DFT results

DFT (r2SCAN) run on Nb15O37 (C2, monoclinic) finished: ρ = 4.60 g/cm^3, energy above the lowest-energy combination of other phases = 10 meV atom⁻¹, crystal binding energy relative to isolated atoms = 6.75 eV/atom, N(EF) = 0.14 per eV per atom
r2SCAN+U run on iron aluminate (FeAl2O4) (I41/amd, tetragonal) finished: formation enthalpy = -2.9 eV/atom [measured: FeAl2O4 (Fd-3m): formation enthalpy -470 kcal/mol, or -2.91 eV/atom (298 K)]
DFT (r2SCAN) run on MgPtCdGa (P-3m1, trigonal), (01-12)-oriented surface finished: workfunction = 4.0 eV
DFT (r2SCAN) run on Nb6Tc7Al (R-3), (21-31) surface finished: E_surf = 3.1 J/m²
DFT (r2SCAN) run on ZrSiP (P4/nmm, tetragonal) finished: bulk modulus B = 134 GPa
hybrid DFT (HSE06) run on cadmium sulfide (CdS) (P4/nmm, tetragonal) finished: calculated minimum direct band gap = 2.03 eV, calculated band gap in the presence of spin-orbit coupling = 2.02 eV [measured: CdS (greenockite, P63mc): band gap 2.4 eV; CdS (phase not stated): band gap 2.4 eV (bulk macrocrystals)]
r2SCAN+rVV10 run on molybdenum tetraboride (MoB4) (P63/mmc, hexagonal), (10-12)-oriented surface finished: E_surf = 3.6 J/m²
DFT (r2SCAN) run on LiMg2AlS4 (Pmn21, orthorhombic) finished: DOS effective mass of electrons mde = 0.31 m_0, hole DOS mass = 2.85 m_0, minimum energy separation to the next conduction band for states near the CBM = 0.61 eV, minimum directional electron effective mass = 0.31 m_0, heaviest principal electron mass = 0.32 m_0, energy separation between the CBM and the opposite-spin conduction band edge = 0.00 eV
r2SCAN+D4 run on metaarsenic acid (HAsO3) (C2/c, monoclinic) finished: formation enthalpy = -1.2 eV/atom
r2SCAN+D4 run on La7O8Te2 (I4mm, tetragonal) finished: calculated band-gap energy = 0.0 eV
DFT (r2SCAN) run on Ca3Mo2O9 (Pnma, orthorhombic) finished: cell volume per atom = 18 A^3/atom
DFT (r2SCAN) run on Rh2Au3Zn3 (Pmma, orthorhombic) finished: ρ = 13.67 g/cm^3, energy above the lowest-energy combination of other phases = 47 meV atom⁻¹, crystal binding energy relative to isolated atoms = 3.45 eV/atom, N(EF) = 0.32 per eV per atom
hybrid DFT (HSE06) run on lithium nitride (Li3N) (P63/m, hexagonal) finished: calculated band-gap energy = 0.2 eV [measured: Li3N (P6/mmm): band gap 2.2 eV (300 K)]
r2SCAN+rVV10 run on Rb4Li3CuSe2S2 (P-4m2, tetragonal), (001)-oriented surface finished: semi-local DFT ionization potential (IP) = 1.69 eV, E_vac − E_CBM (semilocal DFT) = -0.26 eV
r2SCAN+U run on Y2Co2O7 (Fd-3m, cubic) finished: largest atom-resolved magnetic moment = 1.12 μB, spontaneous magnetization = 0.00 T, min(E_non-FM) − EFM = -13 meV per magnetic atom
DFT (r2SCAN) run on Fe2PtB2 (Cmmm), (101) surface finished: E_surf = 1.8 J/m²
DFT (r2SCAN) run on Mn2Fe3Al4 (P-3m1) finished: formation enthalpy = -0.2 eV/atom
r2SCAN+rVV10 run on ordered Cd0.6Zn0.4Te0.2Se0.8 (Imm2, orthorhombic) finished: magnetic moment per atom = 0.0 μB per atom
r2SCAN+rVV10 run on V2MoRu (Fm-3m, cubic) finished: cell volume per atom = 14 A^3/atom
DFT (r2SCAN) run on V2O4(SeO3) (P212121, orthorhombic), (100)-oriented surface finished: E_surf = 0.2 J/m²
DFT (r2SCAN) run on Chevrel-phase UMo6S8 (remark: the magnetic order is undecided) finished: largest atom-resolved magnetic moment = 2.40 μB, spontaneous magnetization = 0.09 T, Fermi-level spin polarization magnitude = 48 %, min(E_non-FM) − EFM = -4 meV per magnetic atom
DFT (r2SCAN) run on ZnHfO3 (R3c) finished: magnetic moment per atom = 0.0 μB per atom
DFT (r2SCAN) run on Sc6Zr2C7 (Fm-3m, cubic), He_i center finished: E_bind (single He interstitial) = -0.54 eV, effective volume of one added helium atom = -0.1 Å3, change in the cell's net magnetic moment due to a single helium interstitial = 0.73 μB
DFT (r2SCAN) run on KSc5S6 (P-3m1, trigonal) finished: bulk modulus B = 82 GPa